Simulation summary

formula; symmetry; case; theory; remark; result
HfO₂/SiO₂/strained-Si₀.₇₅Ge₀.₂₅(001) stack (Si in-plane lattice parameter); -; "added F atom (bonded to 1 Si at 1.68 Å; 1.1 Å into the amorphous SiO2 from the Si0.75Ge0.25/SiO2 interface at the channel's upper face) at an O vacancy with added F (charge -1; 0.6 Å into the amorphous SiO2 from the Si0.75Ge0.25/SiO2 interface at the channel's upper face) in a stack"; HSE06; "one small model of the interface; the alloy is an ordered stand-in"; IAO partial charge on F in the ground state -0.60 e
zinc-blende gallium(III) arsenide; F4̄3m; Si–Cu defect pair (Si_As–Cu_Ga), ground-state configuration in each charge state; HSE06; the pair may not be bound; "relaxation volume of the defect with charge -2, electron chemical potential at the VBM -4.4 Å³; relaxation volume for q = -2, EF at the CBM -41.9 Å³; change in formation energy per unit tensile biaxial strain in the (001) plane for charge state -2 with the Fermi level at the valence band maximum 23 meV/%; minimum ∂E_form/∂ε over orientations, uniaxial tension along [110] with lateral relaxation, charge state -2, Fermi level at Ev -12 meV/%; formation energy change per unit tensile strain under [110] uniaxial stress, highest value over orientations, q = -2, EF at the valence band maximum 34 meV/%"
a single Pt adatom on Ru(0001) under 3% of biaxial compression; -; -; transition-state theory on r²SCAN+rVV10; not checked against measurements; "hopping rate per path in the easiest direction at 25 °C 3.5e+08 s⁻¹; hopping rate per path in the easiest direction at 100 °C 1.9e+09 s⁻¹; hopping rate per path in the easiest direction at 250 °C 1.3e+10 s⁻¹; hopping rate per path in the easiest direction at 400 °C 3.8e+10 s⁻¹"
threefold-coordinated Ga atom with one dangling bond and three N neighbours, near the interface between SiO₂ and the polar faces of GaN; -; 0.7 Å into the GaN from interface 1, the Ga face, (0001), of GaN against SiO2, total charge 0, reaction: Ga-H + HF → Ga-F + H2; r²SCAN+rVV10; "one path at one site in one model; an end point may not be fully relaxed; not checked against measurements"; energy of the separated products relative to the separated reactants -0.87 eV